{"formula": "(100)-oriented ordered Mg0.5Cd0.5Te0.75Se0.25 surface", "sg": "C2, monoclinic", "case": "terminated by Mg (out of MgCd), with TeSe, MgCd and 2 Te beneath, from the bulk band edges", "xc": "r2SCAN+rVV10", "electron affinity [eV]": 4.94}
{"formula": "(110)-oriented ordered Mg0.75Hg0.25S surface", "sg": "P-43m, cubic", "case": "MgHgS2-terminated, with Mg2S2 beneath, from the bulk band edges", "xc": "HSE06 hybrid DFT", "electron affinity [eV]": 4.13}
{"formula": "Ba3In2P4", "sg": "C2/c", "case": "(110) surface, ending in InP over Ba, from the bulk band edges", "xc": "r2SCAN+rVV10", "electron affinity [eV]": 2.26}
{"formula": "(102)-oriented Ag2InBSe4 surface", "sg": "I-4, tetragonal", "case": "Se-terminated, with Ag2InBSe2 beneath, from the bulk band edges", "xc": "r2SCAN meta-GGA", "electron affinity [eV]": 4.65}
{"formula": "SrHf(BO3)2", "sg": "R-3", "case": "(01-12) surface, ending in O over B, O, O and SrHf, from the bulk band edges", "xc": "HSE06 hybrid DFT", "electron affinity [eV]": 1.44}
{"formula": "(100)-oriented Ta2NbO7F surface", "sg": "Cmmm, orthorhombic", "case": "terminated by 2 O, with Ta2NbO3F beneath, from the bulk band edges", "xc": "r2SCAN meta-GGA", "electron affinity [eV]": 5.32}
{"formula": "(100)-oriented Ni2SiO4 surface", "sg": "Pnma, orthorhombic", "case": "Ni-terminated, with 2 O beneath, from the bulk band edges", "xc": "r2SCAN+U", "electron affinity [eV]": 1.84}
{"formula": "LiBa2Cu3O6", "sg": "Fmmm", "case": "(111) surface, ending in half a plane of Cu over O, from the bulk band edges", "xc": "r2SCAN meta-GGA", "electron affinity [eV]": 3.75}